compound  symmetry  case  method  remark  result
reaction Rh(Me-amd)(CO)2(g) + [Al(CH3)2Cl]2(g) + 2 H2(g) → RhAl(s) + Al(Me-amd)Cl2(g) + 2 CO(g) + 4 CH4(g)  -  Me-amd: N,N'-dimethylacetamidinate  rev-vdW-DF2  this method missed its lab check, putting depositions too far uphill  electronic contribution to the reaction energy -3.85 eV; Gibbs free energy of reaction at 200 °C and 1 bar partial pressure of each gas -5.39 eV; Gibbs free energy of reaction at 300 °C and 1 bar partial pressure of each gas -5.74 eV; Gibbs free energy of reaction at 400 °C and 1 bar partial pressure of each gas -6.08 eV
gas-phase reaction SiCl3OCH(CH2N(CH3)2)(CH3) → CH3N(CH3)CH2C(CH3)O + SiHCl3  -  -  transition-state theory on r2SCAN-D4//PBE0-D3(BJ) with Lindemann falloff  the same calculation in ωB97M-V missed its lab check on main-group rates  base-10 logarithm of the reaction rate constant in s⁻¹ at 300 °C in N2 at 100 Pa -9.2
reaction Ir(acac)(CO)2* + O* → Ir(CH3C(O)CC(CH3)O)(CO)2* + OH* on Ir(111)  -  acac: acetylacetonate  r2SCAN+rVV10//rev-vdW-DF2  this method puts whole depositions too far uphill  energy change of the surface reaction, each species adsorbed on its own -0.02 eV
an O vacancy near the interface of amorphous HfO2 on amorphous In3GaZn2O8  -  6.4 Å into the amorphous In3GaZn2O8 from interface 1, total charge +2, reaction: H in the O vacancy + H on a nearby anion → the vacancy + H2  HISS + transition-state theory with a kT/h prefactor  one path at one site in one model; the reactants have a lower arrangement; not checked against measurements  log₁₀ of the forward reaction rate (s⁻¹) including zero-point energy at 125 °C -0.8; log₁₀ of the forward reaction rate (s⁻¹) including zero-point energy at 400 °C 5.0
the aqueous conversion of [TiCl2(H2O)4]⁺ (octahedral, doublet) to [TiCl2(H2O)5]⁺ (pentagonal bipyramidal, doublet)  -  balanced by liquid water  r2SCAN-D4/SMD//B3LYP-D4 with no outer waters  not checked against measurements  standard Gibbs energy difference (products − reactants) at 25 °C 31.5 kJ mol⁻¹
bare NiSi(010), in the setting Pnma, whose b is the shortest axis  -  surface Si atom (bonded to 4 Ni and Si, and to Si of the adsorbate; 0.2 Å above the adsorbate-free surface's top heavy atom; one of 2 alike) beside reacted SiCl2 (split into ClSi (on Ni and Si) and Cl (on Si)), coverage 0.89 per nm²  r2SCAN ΔSCF on r2SCAN+rVV10 geometries  its lab check passed, but had no case like this; the thin slab distorts; the surface is metastable, as it has a lower form; other products may be lower  Fermi-referenced Si 2p3/2 XPS binding energy calibrated to a single measured peak 98.97 eV; Si 2p3/2 binding energy shift relative to the substrate peak -0.59 eV; initial-state component of the Si 2p3/2 binding energy shift with respect to the substrate line -0.49 eV; final-state term of ΔEB(Si 2p3/2) relative to the substrate peak -0.10 eV
Al5Mo  R-3c  monocrystalline with (11-20) top facet, current flow in the plane of that facet and normal to [1-100], zero surface specularity  r2SCAN + a Boltzmann size-effect model  not checked against measurements; its bulk resistivity comes from a calculation that missed its lab check  thin-film resistivity at 295 K and 5 nm thickness 39.0 μΩ·cm; thin-film resistivity at 295 K and 10 nm thickness 29.8 μΩ·cm; thin-film resistivity at 295 K and 20 nm thickness 24.5 μΩ·cm
gas-phase dissociative electron attachment e⁻ + TeCl(NHMe) → TeCl⁻ + NHMe  -  -  r2SCAN-D4//ωB97X-D3(BJ)  not checked against measurements  thermochemical threshold Eth(0 K) -0.22 eV
formation of Mo(CH3C(O)CHC(CH2)O)(acac)* and OH* from Mo(acac)2* and O* on Mo(321)  -  acac: acetylacetonate  RPBE//rev-vdW-DF2  this method puts whole depositions too far uphill  energy change of the surface reaction, each species adsorbed on its own -0.12 eV
the gas-phase ion-pair formation e⁻ + V(NEtMe)2 → V(NEtMe)⁻ + NEtMe⁺ (rearranged) + e⁻  -  -  B2GP-PLYP-D3(BJ)//ωB97X-D3(BJ)  not checked against measurements  thermochemical threshold Eth(0 K) 7.93 eV
Re at the coincidence interface of Mo(110) with Ti-terminated TiN(111)  -  one solute atom per 0.98 nm², matched at 14:13 surface cells, rotated by 0.8°, TiN strained by 0.2% and -2.7%  RPBE  not checked against measurements; an idealized interface, with no sites tried inside the TiN  segregation energy at the most stable site, relative to a substitutional site in bulk Mo (negative = favorable segregation) -0.30 eV
hydrolytic cleavage of the silicon–oxygen bond of the SiO2 model compound Si(OH)2F-OSi(OH)3 facilitated by aqueous HF  -  extra explicit waters: 3, etchant: 1 M, mechanism: associative  PBE0-D3(BJ)/SMD//B3LYP-D4  this method missed its lab check; the change with temperature is unreliable  lg(k/s⁻¹) per bond from Eyring theory at 80 °C and c(etchant) = 1 mol/L -0.5